DFT results

Q: What does r2SCAN with HSE06 band edges give for a K_i center in hafnon (HfSiO4) (in the growth that favours it most, with chemical potentials relative to the elements of -1.13 eV for K) (remark: a lower state may be missing; not checked against measurements)?
A: The formation energy with Fermi level at valence band top (charge +1) is 2.73 eV and the formation energy with Fermi level in mid gap is 6.36 eV.

Q: What does r2SCAN with HSE06 band edges give for a W_Hf center in polar orthorhombic HfO2 in Pca21 (in the growth that favours it most, with chemical potentials relative to the elements of 0 eV for W and -5.04 eV for Hf) (remark: not checked against measurements)?
A: The formation energy with Fermi level at valence band top (charge +2) is -5.20 eV, the formation energy with Fermi level at valence band top (charge +1) is -2.24 eV, the formation energy with Fermi level at valence band top (charge 0) is 1.07 eV, the formation energy with Fermi level at valence band top (charge -1) is 5.73 eV, the formation energy with Fermi level at valence band top (charge -2) is 10.73 eV and the formation energy with Fermi level at valence band top (charge -3) is 15.76 eV.

Q: What does r2SCAN with HSE06 band edges + a hydrogenic model with r2SCAN's band mass give for a Se_N center in GaN (in the growth that favours it most, with chemical potentials relative to the elements of -1.11 eV for Se and -1.03 eV for N) (remark: not converged with the cell's size; not checked against measurements)?
A: The formation energy with Fermi level at valence band top (charge 0) is 3.47 eV.

Task: estimate the r2SCAN+rVV10 with HSE06 band edges result for a C_S center in 2H-WS2 (in the growth that favours it most, with chemical potentials relative to the elements of 0 eV for C and -1.17 eV for S) (remark: the defect may not keep this charge in a larger cell; not checked against measurements).
Answer: formation energy with Fermi level at valence band top (charge -2) 5.27 eV

Task: estimate the r2SCAN with HSE06 band edges result for a Na_i center in C-type Y2O3 (in the growth that favours it most, with chemical potentials relative to the elements of 0 eV for Na) (remark: a lower state may be missing; not checked against measurements).
Answer: formation energy with Fermi level at valence band top (charge +1) -2.27 eV and formation energy with Fermi level in mid gap 0.55 eV

Q: What does r2SCAN with HSE06 band edges give for an Ag_C center in 3C-SiC (in the growth that favours it most, with chemical potentials relative to the elements of 0 eV for Ag and -0.59 eV for C) (remark: not converged with the cell's size; an unsure finite-size correction; not checked against measurements)?
A: The formation energy with Fermi level at valence band top (charge +3) is 2.59 eV.

Task: estimate the r2SCAN with HSE06 band edges result for a P_In center in ordered In0.125Al0.875N in Cm (an ordered alloy, with chemical potentials relative to the elements of -1.29 eV for P and 0 eV for In) (remark: not checked against measurements).
Answer: formation energy with Fermi level at valence band top (charge +2) -4.63 eV, formation energy with Fermi level at valence band top (charge 0) 3.40 eV and formation energy with Fermi level in mid gap -0.10 eV

Task: estimate the r2SCAN with HSE06 band edges result for an In_Mg center in rutile MgF2 in P42/mnm (in the growth that favours it most, with chemical potentials relative to the elements of 0 eV for In and -4.01 eV for Mg) (remark: not checked against measurements).
Answer: formation energy with Fermi level at valence band top (charge +1) -4.80 eV, formation energy with Fermi level at valence band top (charge 0) 1.88 eV, formation energy with Fermi level at valence band top (charge -1) 8.88 eV and formation energy with Fermi level in mid gap -0.06 eV

Task: estimate the r2SCAN with HSE06 band edges result for an As_i center in α-quartz SiO2 (in the growth that favours it most, with chemical potentials relative to the elements of 0 eV for As) (remark: a lower state may be missing; not checked against measurements).
Answer: formation energy with Fermi level at valence band top (charge +1) 2.09 eV, formation energy with Fermi level at valence band top (charge 0) 5.13 eV, formation energy with Fermi level at valence band top (charge -1) 10.78 eV, formation energy with Fermi level at valence band top (charge -2) 17.64 eV and formation energy with Fermi level in mid gap 5.13 eV

Q: What does r2SCAN+rVV10 with HSE06 band edges + a hydrogenic model with r2SCAN's band mass give for a Ga_Ge center in alpha-GeTe (in the growth that favours it most, with chemical potentials relative to the elements of -0.83 eV for Ga and 0 eV for Ge) (remark: not checked against measurements)?
A: The formation energy with Fermi level at valence band top (charge 0) is 0.78 eV.

Q: What does HSE06 give for Ta on Al's site in Al7BN8 in Cm (an ordered alloy, on the 4b site with 4 N neighbours at a mean 1.90 Å, with the pure elements as reservoirs) (remark: a hybrid suits this metal reservoir poorly; not checked against measurements)?
A: The formation energy with Fermi level at valence band top (charge -3) is 17.51 eV.

Q: What does r2SCAN with HSE06 band edges give for Ru on Al's site in α-Al2O3 in R-3c (in the growth that favours it most, with chemical potentials relative to the elements of 0 eV for Ru and -5.57 eV for Al) (remark: not converged with the cell's size; an unsure finite-size correction; not checked against measurements)?
A: The formation energy with Fermi level at valence band top (charge +3) is -3.26 eV.

Task: estimate the r2SCAN+rVV10 with HSE06 band edges result for an Ag_i center in hexagonal BN (in the growth that favours it most, with chemical potentials relative to the elements of 0 eV for Ag) (remark: a lower state may be missing; not checked against measurements).
Answer: formation energy with Fermi level at valence band top (charge +1) 1.09 eV, formation energy with Fermi level at valence band top (charge 0) 5.10 eV, formation energy with Fermi level at valence band top (charge -1) 9.46 eV and formation energy with Fermi level in mid gap 3.85 eV

Q: What does r2SCAN with HSE06 band edges + a polaron self-interaction correction give for an Y_Ta center in ferroelectric LiTaO3 in R3c (in the growth that favours it most, with chemical potentials relative to the elements of -8.48 eV for Y and -8.51 eV for Ta) (remark: not checked against measurements)?
A: The formation energy with Fermi level at valence band top (charge -1) is 5.61 eV.

Task: estimate the r2SCAN with HSE06 band edges result for a N_O center in anatase TiO2 in I41/amd (in the growth that favours it most, with chemical potentials relative to the elements of -1.03 eV for N and -3.57 eV for O) (remark: an unsure finite-size correction; not checked against measurements).
Answer: formation energy with Fermi level at valence band top (charge +5) -6.99 eV

Q: What does r2SCAN with HSE06 band edges give for vanadium on the Ta site in B-Ta2O5 in C2/c (in the growth that favours it most, with chemical potentials relative to the elements of -3.02 eV for V and -4.37 eV for Ta) (remark: not checked against measurements)?
A: The formation energy with Fermi level at valence band top (charge 0) is 1.31 eV, the formation energy with Fermi level at valence band top (charge -1) is 4.06 eV, the formation energy with Fermi level at valence band top (charge -2) is 7.51 eV, the formation energy with Fermi level at valence band top (charge -3) is 11.76 eV and the formation energy with Fermi level in mid gap is 1.31 eV.

Q: What does r2SCAN with HSE06 band edges give for an Er_Zr center in monoclinic ZrO2 in P21/c (in the growth that favours it most, with chemical potentials relative to the elements of -8.09 eV for Er and -9.04 eV for Zr) (remark: the guest's 4f shell is frozen; not checked against measurements)?
A: The formation energy with Fermi level at valence band top (charge -1) is 2.59 eV and the formation energy with Fermi level in mid gap is -0.01 eV.

Q: What does r2SCAN with HSE06 band edges give for a B_i center in ferroelectric LiNbO3 (in the growth that favours it most, with chemical potentials relative to the elements of -1.21 eV for B) (remark: a lower state may be missing; not checked against measurements)?
A: The formation energy with Fermi level at valence band top (charge +3) is -9.97 eV, the formation energy with Fermi level at valence band top (charge +1) is -1.36 eV, the formation energy with Fermi level at valence band top (charge -1) is 8.52 eV and the formation energy with Fermi level in mid gap is -2.43 eV.

Task: estimate the r2SCAN with HSE06 band edges result for interstitial Ti in α-Si3N4 in P31c (in the growth that favours it most, with chemical potentials relative to the elements of -1.67 eV for Ti) (remark: a lower state may be missing; not checked against measurements).
Answer: formation energy with Fermi level at valence band top (charge +2) -2.38 eV, formation energy with Fermi level at valence band top (charge +1) 1.29 eV, formation energy with Fermi level at valence band top (charge 0) 5.87 eV, formation energy with Fermi level at valence band top (charge -1) 11.39 eV, formation energy with Fermi level at valence band top (charge -3) 21.77 eV and formation energy with Fermi level in mid gap 3.75 eV

Task: estimate the r2SCAN+rVV10 with HSE06 band edges result for Ni on W's site in 2H-WSe2 in P63/mmc (in the growth that favours it most, with chemical potentials relative to the elements of -0.5 eV for Ni and -1.26 eV for W) (remark: a lower state may be missing; an unsure finite-size correction; not checked against measurements).
Answer: formation energy with Fermi level at valence band top (charge -4) 8.29 eV

Q: What does r2SCAN+rVV10 with HSE06 band edges + a hydrogenic model with r2SCAN's band mass give for a Na_i center in 3R-MoS2 (in the growth that favours it most, with chemical potentials relative to the elements of -1.31 eV for Na) (remark: a lower state may be missing; not checked against measurements)?
A: The formation energy with Fermi level at valence band top (charge 0) is 1.45 eV.

Q: What does r2SCAN with HSE06 band edges give for a Li_i center in bromellite (BeO) (in the growth that favours it most, with chemical potentials relative to the elements of -0.02 eV for Li) (remark: a lower state may be missing; not checked against measurements)?
A: The formation energy with Fermi level at valence band top (charge +1) is -2.65 eV and the formation energy with Fermi level in mid gap is 2.13 eV.

Task: estimate the r2SCAN with HSE06 band edges result for a Ga_Hf center in ordered Hf0.5Zr0.5O2 in Cmmm (in the growth that favours it most, with chemical potentials relative to the elements of -3.57 eV for Ga and -9.21 eV for Hf) (remark: the host itself is unstable; the chemical potentials are unsure; not checked against measurements).
Answer: formation energy with Fermi level at valence band top (charge +2) 1.53 eV, formation energy with Fermi level at valence band top (charge -1) 2.99 eV, formation energy with Fermi level at valence band top (charge -3) 13.23 eV and formation energy with Fermi level in mid gap 0.34 eV

Q: What does r2SCAN with HSE06 band edges give for a Ti_i center in ordered Ge0.25Si0.75 in P-4m2 (an ordered alloy, in the growth that favours it most, with chemical potentials relative to the elements of -1.66 eV for Ti) (remark: a lower state may be missing; not checked against measurements)?
A: The formation energy with Fermi level at valence band top (charge +2) is 2.16 eV, the formation energy with Fermi level at valence band top (charge +1) is 2.29 eV, the formation energy with Fermi level at valence band top (charge -1) is 4.35 eV, the formation energy with Fermi level at valence band top (charge -2) is 5.81 eV and the formation energy with Fermi level in mid gap is 2.75 eV.